First-principles data

crystal, symmetry, method, remark, m_h* (harmonic average over directions) [m₀]
SnGe3STe3, Pm, AM05, doubtful: the gap is so narrow that the bands may be inverted, 0.065